Simulation summary

Task: estimate the rSCAN result for cotunnite HfO2.
Answer: harmonic mean of the directional hole effective masses 1.052 m_e

Q: What does DFT (PBE) give for BaO6Sc2Ti (#155) (remark: doubtful)?
A: The harmonic mean of the directional hole effective masses is 1.621 m_e.

Q: What does GLLB-SC give for zinc-blende AlN (-2% biaxial strain in the (111) plane)?
A: The harmonic mean of the directional hole effective masses is 0.673 m_e.

Q: What does rev-vdW-DF2 give for ZnSnS2 (R3m)?
A: The harmonic mean of the directional hole effective masses is 0.645 m_e.

Q: What does GLLB-SC give for O10Ta3V (#6) (+2% biaxial strain in the (001) plane, other dimensions held) (remark: doubtful)?
A: The harmonic mean of the directional hole effective masses is 3.631 m_e.

Q: What does DFT-LDA give for GeSi5C6 (P3m1) (on the lattice of PbSi5C6)?
A: The harmonic mean of the directional hole effective masses is 0.556 m_e.

Q: What does DFT (PBEsol) give for Br2CaH12O6 (#150) (-1% uniaxial strain along [0001]) (remark: doubtful)?
A: The harmonic mean of the directional hole effective masses is 1.228 m_e.

Q: What does DFT (r2SCAN) give for Mg2O6SiTi (#146) (+1.6% biaxial strain in the (10-10) plane)?
A: The harmonic mean of the directional hole effective masses is 1.675 m_e, the total energy per atom referenced to zero strain is 4.984 meV/atom and the avg. in-plane stress (+ = tension) is 5.551 GPa.

Q: What does mBJ give for anhydrite (CaSO4) (Cmcm) (+1.6% uniaxial strain along [100], other dimensions held) (remark: doubtful)?
A: The harmonic mean of the directional hole effective masses is 5.601 m_e.

Task: estimate the GFN1-xTB (tight binding) result for 6H-CSi (+1.5% biaxial strain in the (0001) plane, other dimensions held).
Answer: harmonic mean of the directional hole effective masses 0.879 m_e, total energy per atom referenced to zero strain 8.030 meV/atom and avg. in-plane stress (+ = tension) 7.357 GPa
Experiment gives CSi (6H, P63mc) a hole mass of 1 m_e (p-type, Hall measurements).

Task: estimate the WC result for Al2B3N3P2 (#8) (at 5 GPa).
Answer: harmonic mean of the directional hole effective masses 0.447 m_e

Task: estimate the r2SCAN+D3(BJ) result for a two-dimensional structure of In6SSe5 (-1% uniaxial strain along a shortest lattice vector) (remark: doubtful).
Answer: harmonic mean of the directional hole effective masses 4.988 m_e

Task: estimate the DFT-LDA result for BeBi2O6Ti (#99).
Answer: harmonic mean of the directional hole effective masses 0.576 m_e

Q: What does DFT (PBE) give for Ba3O8SrZr2 (#38) (-1.5% uniaxial strain along [001]) (remark: doubtful)?
A: The harmonic mean of the directional hole effective masses is 1.606 m_e.

Task: estimate the DFT-LDA result for AlB3N2P2 (Pmm2).
Answer: harmonic mean of the directional hole effective masses 0.338 m_e

Q: What does DFT (PBE) give for Cd6TeS3Se2 (Cm) (+1% biaxial strain in the (001) plane) (remark: doubtful)?
A: The harmonic mean of the directional hole effective masses is 0.251 m_e.